Simulation summary

formula & system & method & remark & shortest bond length between an W atom of the adsorbate and an Ni atom of the surface [Å] \\
\hline
W(NtBu)2(NMe2)2 adsorbed on bare NiSi(010), in the setting Pnma, whose b is the shortest axis & coverage 0.44 per nm², intact & rev-vdW-DF2 & partly dissociated, with a bond stretched by over 18%; the thin slab distorts; the surface is metastable, as it has a lower form & 2.56 \\
clean NiAl(110) with adsorbed WF₆ & molecularly adsorbed at 1.08 per nm² & rev-vdW-DF2 & partly dissociated, with a bond stretched by over 18%; at best metastable, as a reacted form is lower in r2SCAN+rVV10 & 2.37 \\